compound	symmetry	case	theory	remark	specific surface energy [J/m2]
CoGa2	Cmcm	(001) surface, 17.2 Å film	PBEsol	-	1.60
Ti$_{3}$TaIn$_{2}$C$_{2}$	P3m1	(11$\bar{2}$0) surface plane, t$_{film}$ = 7.8 Å	HSE06	doubtful: it includes the strain energy of another functional's geometry	2.45
KBiTe$_{2}$	R$\bar{3}$m	(11$\bar{2}$0) surface plane, t$_{film}$ = 9.0 Å	PBEsol	-	0.32
WPt3	Pmmn	(100) surface, 9.1 Å film	optB86b-vdW	doubtful: it includes the strain energy of another functional's geometry	2.32
Sr$_{2}$Sn$_{2}$Bi	Cmmm	(110) surface plane, t$_{film}$ = 8.7 Å	r2SCAN	-	0.58
RbAlSbH	R3m	(11$\bar{2}$0) surface plane, t$_{film}$ = 13.1 Å	r²SCAN+SOC	doubtful: it includes the strain energy of another functional's geometry	0.40
TiFeCuAl	F$\bar{4}$3m	(110) surface plane, t$_{film}$ = 16.6 Å	PBEsol	-	2.13
Ta$_{3}$Pd	Cmmm	(100) surface plane, t$_{film}$ = 6.9 Å	mBEEF	doubtful: it includes the strain energy of another functional's geometry	2.64
Ni$_{2}$Al$_{5}$	C2/c	(001) surface plane, t$_{film}$ = 13.2 Å	PET-OMat-S (machine-learned potential)	-	1.50
Ni$_{3}$Ge	I4/mmm	(100) surface plane, t$_{film}$ = 3.6 Å	SCAN+rVV10	doubtful: it includes the strain energy of another functional's geometry	2.33
NbNiAl$_{2}$	P4/mmm	(110) surface plane, t$_{film}$ = 10.1 Å	PET-OMat-S (machine-learned potential)	-	1.75
ordered In$_{0.8}$Ga$_{0.2}$N	Imm2	(100) surface plane, t$_{film}$ = 5.2 Å	HSEsol	doubtful: it includes the strain energy of another functional's geometry	1.66
RuSeTe	P213	(001) surface, 6.2 Å film	MS0	doubtful: it includes the strain energy of another functional's geometry	0.95
Ag2CuIn4	C2/m	(001) surface, 10.8 Å film	r2SCAN	-	0.67
TiRhCu	I4mm	(110) surface, 11.1 Å film	PBEsol	-	2.02
AlSnO3	P-31m	(10-11) surface, 10.8 Å film	LDA	doubtful: it includes the strain energy of another functional's geometry	1.68
In$_{2}$GeTe$_{6}$	C2/c	(010) surface plane, t$_{film}$ = 13.4 Å	r2SCAN	-	0.28
RaCd$_{2}$P$_{2}$	P$\bar{3}$m1	(11$\bar{2}$0) surface plane, t$_{film}$ = 11.0 Å	PET-MAD-S 1.6 (machine-learned potential)	-	0.63
Cu2HgGeS2Te2	Fmm2	(110) surface, 11.6 Å film	LDA	doubtful: it includes the strain energy of another functional's geometry	0.60
Sr$_{2}$Au$_{3}$Ga$_{6}$	P$\bar{6}$2m	(10$\bar{1}$0) surface plane, t$_{film}$ = 13.6 Å	HSE06	doubtful: it includes the strain energy of another functional's geometry	0.82
K$_{2}$Ni$_{3}$Se$_{4}$	Fddd	(010) surface plane, t$_{film}$ = 5.2 Å	HSE06	doubtful: it includes the strain energy of another functional's geometry	0.82
RuSb	Pnma	(010) surface plane, t$_{film}$ = 7.6 Å	HSE06	doubtful: it includes the strain energy of another functional's geometry	1.75
Sn$_{3}$Ge$_{4}$C	P3m1	(11$\bar{2}$0) surface plane, t$_{film}$ = 4.0 Å	r²SCAN+rVV10	-	0.75
Na$_{2}$TlAs	P2$_{1}$/m	(010) surface plane, t$_{film}$ = 4.5 Å	r²SCAN+D4	-	0.41
Ir$_{3}$Co	Imm2	(100) surface plane, t$_{film}$ = 8.1 Å	PBEsol	-	3.31
TaMo6	I4/mmm	(100) surface, 7.9 Å film	r²SCAN+SOC	doubtful: it includes the strain energy of another functional's geometry	3.63
Ag$_{3}$AsSe$_{4}$	Pmn2$_{1}$	(100) surface plane, t$_{film}$ = 8.0 Å	PBEsol	-	0.21
Mn5Co2	C2/c	(110) surface, 7.9 Å film	PBEsol	doubtful	3.47
ordered Rb$_{0.5}$Li$_{0.5}$Br	Immm	(100) surface plane, t$_{film}$ = 8.5 Å	PET-OMAD-S (machine-learned potential)	-	0.22
α-MoB	-	(100) surface plane, t$_{film}$ = 6.2 Å	r2SCAN	-	3.80
PdAu2Sn4	C2/m	(110) surface, 7.8 Å film	r²SCAN+D3(BJ)-ATM	doubtful: it includes the strain energy of another functional's geometry	0.87
BaSn$_{2}$Ge$_{2}$	I4/mmm	(100) surface plane, t$_{film}$ = 4.9 Å	PBEsol	-	0.47